First-principles data

Calculations on one Sr atom on free-standing pristine monolayer 1T-PtSe2 (where it lands) with r2SCAN+rVV10 yield a Bader charge of Sr of 1.50 e, a Hirshfeld moment of Sr of 0.00 μB, a net spin moment of 0 μB, a shortest Sr-Se distance of 2.87 Å and a shortest Sr-Pt distance of 3.05 Å.

Calculations on a hydrogen interstitial in tetragonal TiSrO3 (charge +1, atom: Sr with 1 H at 2.43 Å and 12 O at 2.57 to 3.03 Å, 2.4 Å from the defect) with r2SCAN yield a Bader charge of Sr (ground state) of 1.62 e and a change in the Bader charge of Sr (from the perfect crystal) of -0.01 e.